Calculated properties

According to PBE0-D3(BJ)/SMD//B3LYP-D4, the Ti-N bond-breaking reaction in wet etching of an oxidized titanium nitride surface (modeled as the cluster Ti(OH)₃-NHTi(OH)₃) by aqueous H₃PO₄ (3 added explicit waters, c(etchant) = 1 mol/L, via initial addition of the new group to the metal) (remark: this method missed its lab check; the change with temperature is unreliable; the metal has fewer neighbors than in many solids, so may react far more easily than its film; the metal may hold too few waters; ωB97M-V's barriers on metals are below measured ones; forms with a further bridge, which can be much lower, were left out) has a log10 of the Eyring rate constant per bond (s⁻¹) at 80 °C and 1 M etchant of 8.0 and a log10 of the Eyring rate constant per bond (s⁻¹) at 160 °C and 1 M etchant of 8.9.
According to ωB97M-V/C-PCM//B3LYP-D4, the Si–O bond-breaking reaction of the SiO₂ model cluster Si(OH)F₂-OSiH₃ with HF and AcOH in water (3 extra explicit H2O, [preassociated etchant] = 1 M, associative mechanism) (remark: this method missed its lab check; the change with temperature is unreliable) has a log₁₀(k_TST/s⁻¹) per bond (80 °C, [preassociated etchant] = 1 M) of 3.7.
According to DLPNO-CCSD(T)/CBS//B3LYP-D4 plus ωB97M-V/SMD solvation, the aqueous cleavage of the Si-F bond of Si(OSiH3)2(OH)-F (a cluster model of fluorinated SiO2) by OH⁻ (with 3 extra explicit water molecules and 1 M etchant, via an associative route) (remark: this method missed its lab check; the change with temperature is unreliable) has a log10 of the Eyring rate constant per bond (s⁻¹) at 80 °C and 1 M etchant of 2.1.
According to PBE0-D3(BJ)/SMD//B3LYP-D4, the Si(SiH₃)₃–Br + HF reaction in water (Si–Br cleavage, cluster model of Si following a halogen etch) (with 2 extra explicit water molecules and 1 M etchant, via an associative route) (remark: this method missed its lab check; the change with temperature is unreliable) has a log10 of the Eyring rate constant per bond (s⁻¹) at 80 °C and 1 M etchant of 3.2.
According to ωB97M-V/C-PCM//B3LYP-D4, the aqueous-phase hydrolysis of the Al-Sb linkage by water in the Al(OH)₂(H₂O)-SbH₂ cluster representing AlSb (model with 3 extra explicit waters, bond hydrolysis in pure water) (remark: this method missed its lab check; the change with temperature is unreliable; the metal has fewer neighbors than in many solids, so may react far more easily than its film; the metal may hold too few waters; ωB97M-V's barriers on metals are below measured ones) has a log₁₀(k_TST/s⁻¹) per bond (pure H₂O, 80 °C) of 8.8 and a log₁₀(k_TST/s⁻¹) per bond (pure H₂O, 160 °C) of 9.3.
According to r2SCAN-D4/SMD//B3LYP-D4, the aqueous cleavage of the Ge-Si bond of GeH3-SiH3 (a cluster model of SiGe) by water (3 further explicit waters, in pure water, direct path with no adduct) (remark: this method missed its lab check; the change with temperature is unreliable; ωB97M-V's barriers for Ge and SiGe are far above those from measured etch rates) has a log₁₀(k_TST/s⁻¹) per bond (pure H₂O, 80 °C) of -17.1 and a log₁₀(k_TST/s⁻¹) per bond (pure H₂O, 160 °C) of -12.8.
According to DLPNO-CCSD(T)/CBS//B3LYP-D4 plus ωB97M-V/SMD solvation, the aqueous Si(OH)₃-CH₂SiH₃ + HF₂⁻ reaction (Si-C bond broken, SiC or SiCO cluster model) (1 further explicit water, etchant at 1 mol/L, associative path) (remark: this method missed its lab check; the change with temperature is unreliable; B3LYP-D4 and ωB97M-V disagree, so the saddle may be misplaced; with so few waters the separated reactants lie too high, so the etchant seems too reactive) has a log10 of the Eyring rate constant per bond (s⁻¹) at 80 °C and 1 M etchant of -8.9.
At the r2SCAN-D4/SMD//B3LYP-D4 level, the aqueous cleavage of the Si-O bond of Si(OSi(OH)3)2F-OSi(OH)3 (a cluster model of SiO2) by HF2⁻ (3 further explicit waters, etchant at 1 mol/L, associative path) (remark: this method missed its lab check; the change with temperature is unreliable) shows a log10 of the Eyring rate constant per bond (s⁻¹) at 80 °C and 1 M etchant of 5.4.